First-principles data

Ti3PtSi4 (space group Pm, #6) | revTPSS | DOS near E_F (about ±0.2 eV): 0.616 states/eV per atom
Li2Ni3SbO8 (space group R-3m) | DFT-PBE | DOS near E_F (about ±0.4 eV): 0.387 states/eV per atom | spin polarisation of the electronic states near the Fermi level: 94.60 % | largest atomic spin magnetic moment: 0.762 μ_B
Na4AuBiS4 (space group C2/m), -3.6% uniaxial strain along [010] | DFT-PBEsol | unit cell dimension a: 13.97 Å | b-axis length: 3.729 Å | c-axis lattice parameter: 11.28 Å | ρ: 4.393 g/cc | ⟨d_NN⟩: 2.642 Å | d_min(Bi–first shell): 2.753 Å
LaB3O6 (space group C2, #5) | LAK | hole effective mass m_h* harmonically averaged over directions: 3.247 mₑ